Simulation summary

| compound | space group | system | functional | remark | result |
|---|---|---|---|---|---|
| excess La atom dissolved in fluorosilicate glass (SiOF) at 7% F | - | charge: +1, configurational average over supercells | r²SCAN | the glass is a bond-switching model | Bader charge of La at the start of migration 2.25 e; total magnetization at the starting point of the migration path 0 Bohr magnetons; dNN(La) in the initial state of migration 2.06 Å; strain energy of the amorphous host at the initial state of the hop 9.40 eV |
| polar orthorhombic (Pca21) HfO2 with Ce on 6.25% of the cation sites | - | (001) film at -1% biaxial strain, one quasi-random Hf30Ce2O64 cell, uniform polarization reversal through the tetragonal structure | DFT-LDA | not checked against measurements | energy barrier to polarisation reversal, ΔEb 63.6 meV per formula unit; energy of the switched state relative to the initial state, with the dopant sites unchanged 3.1 meV per formula unit; switched charge density along c divided by two (Ps) 56.4 μC cm⁻² |
| AuAl2 | Fm-3m | chemical (antisite) disorder, chemical long-range order 0.74 on a scale from 0 for random to 1 for ordered, stationary atoms, mean over directions | r2SCAN + Kubo-Greenwood on PBEsol geometries | not checked against measurements; spin-orbit coupling, which is left out, would probably raise it | residual (zero-temperature) resistivity 29.4 μΩ·cm |
| wurtzite Al0.67Sc0.33N with 8.33% Y on the cation sublattice | - | (0001) film, -1% biaxial strain, one Al28Sc16Y4N48 SQS | DFT-LDA | not checked against measurements | stiffened longitudinal acoustic velocity along c 8.23 km s⁻¹ |
| non-crystalline In–Ga–Zn oxide with [In]:[Ga]:[Zn] = 2:1:1 | - | In atom (bonded to 5 O and 1 H; to 5 O without the defect; 2.24 Å from the defect) at an O vacancy holding one H (charge -1; as H on metal; the missing O was bonded to 3 In and 1 Zn; nearest metals Zn at 1.9 Å, In at 2.2 Å, In at 2.2 Å, In at 2.8 Å and Zn at 3.5 Å) | HSE06 on r2SCAN geometries | such values missed their lab check, which had only other elements; a learned potential made the glass; it may ionize in a larger cell; metals trap two of the electrons, and in HSE06 such forms are almost never as stable as charge +1 | C_Q (e²qQ/h) of ¹¹⁵In 239 MHz |
| bare Mo(110) | - | reaction CH3S* → CH3* + S* at a full inhibitor layer of methanethiol (bound by MeSH → CH3S* + ½ H2; 7.8 per nm²), 1.54 nm² cell | transition-state theory on r2SCAN+rVV10 | this method missed its lab check on layers' densities and losses; the products may lie far above their lowest places | log10(k_rev/s⁻¹) at 250 °C 4.9 |
| adsorbed XeF2 on hydroxylated bixbyite-type Y2O3(111), 3.1 bridging OH/nm² | - | coverage 0.52 per nm², reacted: split into Xe (on Y) and 2 × F (on Y), 2 Xe-F bonds opened | r2SCAN+rVV10 | not checked against measurements; other products may be lower | reactive adsorption energy E_ads vs. gas-phase adsorbate (more negative = stronger binding) -3.92 eV |
| PtAl2 | Fm-3m | C1 (fluorite) structure, fully relaxed tensile deformation in the [110] direction | r²SCAN | past the first instability in r2SCAN | true stress at 20% tensile strain 25.2 GPa; true stress at 21.2% tensile strain 25.3 GPa; true stress at 21.9% tensile strain 25.3 GPa |
| non-crystalline In–Ga–Zn oxide with [In]:[Ga]:[Zn] = 1:1:2 | - | Zn atom (bonded to 4 O; 3.53 Å from the defect) at an O vacancy holding one H (charge +1; as H on metal; the missing O was bonded to 1 Ga and 2 Zn; nearest metals Ga at 1.8 Å, Zn at 2.0 Å, Zn at 2.5 Å, Zn at 3.5 Å and Zn at 3.7 Å) | HSE06 on r2SCAN geometries | such values missed their lab check; a learned potential made the glass; the sign means little, as η is near 1 | ⁶⁷Zn quadrupolar coupling constant C_Q 25.0 MHz |
| the aqueous cleavage of the Si-N bond of Si(NH2)2F-N(SiH3)2 (a cluster model of silicon nitride) by H3PO4 | - | 3 further explicit waters, etchant at 1 mol/L, associative path | r2SCAN-D4/SMD//B3LYP-D4 | this method missed its lab check; probably overstates the barrier, as another protonated group would leave first; ωB97M-V's Si-N barriers are far below those from measured etch rates | Gibbs free energy barrier at 25 °C (largest rise from the reactants or any preceding minimum) 33.5 kJ mol⁻¹; decadic logarithm of the Eyring–Polanyi rate per bond in s⁻¹ at 25 °C with etchant at 1 mol dm⁻³ 6.9 |
| thermal ALD cycle Co(CO)3(NO) → purge → Al(C2H5)3 → purge for CoAl on the Al/Co-terminated (110) surface of CoAl | - | doses: 10 Pa for 2 s then 100 Pa for 10 s, with 5 s purges | a mean-field microkinetic model on r2SCAN+rVV10//rev-vdW-DF2 (worse than guessing on published processes) | this model missed its lab check; growth from the precursor alone may be false; the model has no sink for the precursor's carbon, so any that stays limits growth; saturation is unsure, as dense layers rebuild the surface; the slab's lower magnetic state isn't used; no growth of CoAl, with solid AlN favoured; that may be false, as this functional puts deposition too far uphill; the co-reactant alone keeps depositing its own metal; not yet steady | net growth per cycle (GPC) of Al at 300 °C 0.010 atoms/nm²; net growth per cycle (GPC) of Co at 300 °C 0.018 atoms/nm² |
| Zn,O-codoped wurtzite Al0.75Sc0.25N with 8.33% of the cation sites occupied by Zn and 8.33% of the anion sites by O | - | zero pressure, single Al32Sc12Zn4N44O4 SQS realization, lowest switching path found with all atoms free to move independently, 48 f.u. | DFT-LDA | not checked against measurements | energy barrier to polarisation reversal, ΔEb 80.0 meV per formula unit |
| bare, unpassivated (001) surface of the C54 polymorph of TiSi2 | - | surface Ti atom (bonded to 8 Si, and to O of the adsorbate; level with the adsorbate-free surface's top heavy atom) beside intact adsorbed H2O2, at a coverage of 0.64/nm² | r2SCAN ΔSCF on r2SCAN+rVV10 geometries | its lab check passed, but had no case like this; the thin slab distorts; the surface is metastable, as it has a lower form; its calibration, in a metal, may not carry over; at best metastable, as a reacted form is lower | EB(Ti 2p3/2) (EF = 0, calibrated to one experimental line) 453.96 eV |
| adatom of aluminum on the P21/m AuAl(10-1) surface with a top layer of both aluminum and gold | - | ideal surface cut, minimum-energy termination, setting with β = 92° | PBEsol + transition-state theory with r2SCAN vibrations | the same calculation in r2SCAN missed its lab check on pure metals' adatoms; a lower path may exist; may depend on the cell's size; this ideal face wouldn't be stable in equilibrium | log10 of the defect diffusivity perpendicular to [010] in cm²/s at 300 °C -11.0 |
| Ru-on-Ru(10-15) thermal ALD with the Ru(acac)2(CO)2 half-cycle followed by the N2H4 half-cycle | - | doses: 10 Pa for 2 s then 100 Pa for 10 s, with 5 s purges, acac: acetylacetonate | a mean-field microkinetic model on optB88-vdW//rev-vdW-DF2 (worse than guessing on published processes) | this model missed its lab check; every site acts as a step edge in the model; the precursor already loosens a ligand as it lands; the model has no sink for the precursor's carbon, so any that stays limits growth; self-limited growth | net growth per cycle (GPC) of Ru at 400 °C 0.88 atoms/nm² |
| hydrogen interstitial close to the amorphous Al2O3/amorphous InGa3Zn2O8 interface | - | amorphous InGa3Zn2O8 layer, 4.0 Å away from interface 1, bonded to 1 oxygen when the charge is +1, and to 1 gallium and 1 zinc when it is -1 | HSE | one site in one model | total spin moment in charge state 0 1 Bohr magnetons; distance from the H atom to its nearest bonded neighbor, Ga, in the 0 charge state 1.681 Å; atomic charge of H in the intrinsic atomic orbital basis, charge state 0 -0.32 e; peak single-atom spin from Hirshfeld population analysis, on O, in the 0 charge state 0.84 Bohr magnetons |
| C | Fd-3m | B on C's site next to a vacancy of C, in its lowest form at each charge | HSE | - | (+/0) defect level above the top of the valence band 0.84 eV; pressure dependence of the (+1/0) level above EV, d(ET − EV)/dP 0 meV/GPa; pressure coefficient of the (+1/0) transition level relative to the conduction band, as depth below the CBM 6 meV/GPa |
| polar o-phase (Pca21) HfO2 (001) film with 4 layers of metal ions and vacuum on both sides | - | c-axis polarization, per 26 Å² cell: 1 extra OH⁻ on the positive side, 1 extra H⁺ on the negative side | one-shot HSE06 on r2SCAN+rVV10 orbitals and geometries | this method missed its lab check; sensitive to the arrangement of H; the k-mesh can miss a band edge | bulk-referenced IP on the positive side of the polarization 7.76 eV; ionisation energy from the bulk band edge (polarisation's negative face) 7.78 eV |
| wurtzite AlN | P63mc | As-for-Al substitution, 1E20 defects/cm3 of charge -2, As relaxes away from the ideal site, no phonon scattering by carriers, direction-averaged | HSE06 (partly with r2SCAN force constants) + T-matrix and Boltzmann transport | the same calculation in r2SCAN missed its lab check on dopants that give free carriers; the defect's scattering is probably a little low; from a small supercell, whose images affect the defect strongly | kL (T = 300 K, boundary scattering length 20 nm) 23.9 W m⁻¹ K⁻¹; kL (T = 300 K, boundary scattering length 100 nm) 41.7 W m⁻¹ K⁻¹; kL (T = 300 K, boundary scattering length 1000 nm) 57.9 W m⁻¹ K⁻¹ |
| single Ni atom on free-standing ML 1T-PtS2 with a top-bottom S vacancy pair at the shortest possible separation | - | where the adatom comes to rest | r2SCAN+rVV10 | - | Bader charge on the Ni atom 0.37 e; Ni magnetic moment (Hirshfeld) 0.36 Bohr magnetons; M_tot 0 Bohr magnetons; r_min(Ni–Pt) 2.39 Å |
| gas-phase formation of ZnClI and HCl from ZnCl2 and HI by protonolysis | - | - | transition-state theory with Eckart tunneling on ωB97M-V//ωB97X-D3(BJ) | this method missed its lab check on rates | log10 of the high-pressure-limit rate constant (cm³ molecule⁻¹ s⁻¹) at 100 °C -13.4; log10 of the high-pressure-limit rate constant (cm³ molecule⁻¹ s⁻¹) at 200 °C -13.1; log10 of the high-pressure-limit rate constant (cm³ molecule⁻¹ s⁻¹) at 300 °C -12.8; log10 of the high-pressure-limit rate constant (cm³ molecule⁻¹ s⁻¹) at 400 °C -12.7 |
| amorphous SiO2 film surface with an areal OH density of 4.1/nm² | - | reaction O-H* + MoO2Cl2 → O-MoO2Cl* + HCl at a full inhibitor layer of 1,3-dimethylimidazol-2-ylidene (bound by IMe + H* → C5H9N2*; 0.7 per nm²), 1.45 nm² supercell, gas pressure 10 Pa | transition-state theory on rev-vdW-DF2//r2SCAN+rVV10 | not checked against measurements; includes a rearrangement of the surface; one patch of a glass that a learned potential made; the slab has a lower form; with estimated vibrations | lg(r_net / s⁻¹) per site, competing pathways excluded, T = 250 °C 0.2; lg(r_net / s⁻¹) per site, competing pathways excluded, T = 400 °C 0.1; lg(r_net / s⁻¹) per site, competing pathways excluded, T = 550 °C 0.0 |
| a-InZnO (In:Zn = 1:5) | - | O atom (bonded to 3 In and 1 Zn; 3.51 Å from the defect) at an O vacancy holding one H (charge -1; as H on metal; the missing O was bonded to 1 In and 3 Zn; nearest metals Zn at 1.8 Å, Zn at 2.2 Å, In at 2.3 Å, Zn at 2.5 Å and Zn at 3.1 Å) | r²SCAN | not checked against measurements; a learned potential made the glass; it may ionize in a larger cell; metals trap two of the electrons, and in HSE06 such forms are almost never as stable as charge +1; without the cell's charged background, about 0.2 eV higher per unit of positive charge; with the core hole its sign may differ | ΔEB(O 1s, initial state) with respect to the pristine-film O average -0.11 eV; initial-state ΔBE(O 1s) vs. the same atom without the defect -0.10 eV |
| amorphous In-Ga-Zn oxide (In:Ga:Zn = 3:1:1) | - | O atom (bonded to 3 In; 3.72 Å from the defect) at an O vacancy (charge +2; the missing O was bonded to 2 In and 2 Zn; nearest metals In at 2.2 Å, In at 2.3 Å, Zn at 2.4 Å, Zn at 2.8 Å and Zn at 3.0 Å) | r²SCAN | not checked against measurements; a learned potential made the glass; without the cell's charged background, about 0.2 eV higher per unit of positive charge; with the core hole its sign may differ | ΔEB(O 1s, initial state) with respect to the pristine-film O average -0.51 eV; initial-state ΔBE(O 1s) vs. the same atom without the defect -0.09 eV |